- amorphous InGaZnO₄ cooled from the melt at 3 K/ps, O atom (neighbours In at 2.08 Å (which has 5 O), Zn at 2.10 Å (5 O), In at 2.13 Å (5 O); 2.58 Å from the defect) at an O vacancy (charge +1; the missing O was bonded to 2 In, 1 Ga and 1 Zn; nearest metals Zn at 1.8 Å, In at 2.0 Å, Ga at 2.1 Å, In at 3.1 Å and Ga at 3.6 Å): r2SCAN (remark: not checked against measurements; a learned potential made the glass; it may ionize in a larger cell; this form is never the stable one in HSE06) isotropic ¹⁷O hyperfine coupling -33.7 MHz, principal ¹⁷O hyperfine value (smallest in size) -22.8 MHz, principal ¹⁷O hyperfine value (middle in size) -23.1 MHz, principal ¹⁷O hyperfine value (largest in size) -55.1 MHz